monoclinic hafnia (P2_1/c, No. 14), P atom occupying an O lattice site (P_O), charge 0, spin 1/2, on the O site with 3 Hf at a mean 2.08 Å, about C1 symmetry, nucleus: Hf with 6 O at 2.06 to 2.28 Å and 1 P at 2.45 Å, 2.45 Å from the atom with the most spin | HSE06 (remark: this charge is never the stable one) | net spin on the atom (in its Voronoi cell): 0.054 electrons | net s spin on the atom (in its PAW sphere): 0.002 electrons | net p spin on the atom (in its PAW sphere): 0.004 electrons | net d spin on the atom (in its PAW sphere): 0.035 electrons
α-cristobalite SiO2(101) with 4.9 F per nm², etch step (*O)3SiF + H2O(g) → (*O)2SiF(OH) + *OH (H2O breaking the Si-O back bond), 1.63 nm² cell | r2SCAN+rVV10 (remark: not checked against measurements) | adsorption energy before reaction (negative if bound): -0.35 eV | reaction energy (from the separated reactants to the product): 0.30 eV | reaction energy (from the separated reactants to the product, at the best site found): -0.16 eV
InGaZnO4 (amorphous), O atom (bonded to 2 Ga and 2 Zn; 3.41 Å from the defect) at an O vacancy holding one H (charge +1; as H on metal; the missing O was bonded to 2 Ga and 1 Zn; nearest metals Zn at 2.2 Å, Ga at 2.2 Å, Ga at 2.4 Å, Zn at 2.8 Å and Ga at 3.2 Å) | HSE06 on r2SCAN geometries (remark: such values missed their lab check; a learned potential made the glass) | quadrupole coupling C_Q of ¹⁷O: 3.15 MHz
CH3O adsorbed on Mo(110) | rev-vdW-DF2 | net Bader charge on the adsorbate: -0.62 e | work function change on adsorption (one adsorbate per 1.12 nm²): -0.48 eV | highest harmonic wavenumber of the adsorbate: 3017 cm-1
bare Ru(0001), reaction MoO2Cl2 → MoO2Cl* + Cl* at a full inhibitor layer of butylphosphonic acid (bound by BuPO3H2 → PC4H10O3* + ½ H2; 5.7 per nm²), less one molecule per cell,, 1.57 nm² cell | optB88-vdW//r2SCAN+rVV10 (remark: not checked against measurements; the reference layer relaxed to a lower form) | reaction energy (from the separated reactants to the adsorbed products): -1.81 eV
Ti (P63/mmc), extrinsic stacking fault on (0001) | r2SCAN (remark: not checked against measurements) | fault energy: 490 mJ/m² | fault energy before relaxation: 502 mJ/m²
initially clean Si(100)-p(2×2) buckled-dimer surface with F at a coverage of 13.5 × 10¹⁴ cm⁻², one impact of a neutral 50 eV Ar atom, incident at 75° from the normal, on a line that passes 1.42 Å from F 0.9 Å above the top and 1.69 Å from F 0.3 Å above the top, slab at 0 K | r2SCAN molecular dynamics (remark: one trajectory, not a mean) | kinetic energy of the atoms that stay (at the run's end, after 212 fs): 2.52 eV | gain in potential energy (at the run's end, after 212 fs): 1.94 eV | energy carried off by the damping that stands for the surrounding solid (at the run's end, after 212 fs): 0.65 eV
gas-phase dissociative ionization e⁻ + AlMe2(NSi2H6) → AlMe(NSi2H6) + CH3⁺ + 2 e⁻ | r2SCAN-D4//ωB97X-D3(BJ) (remark: not checked against measurements) | thermochemical threshold energy at 0 K: 13.43 eV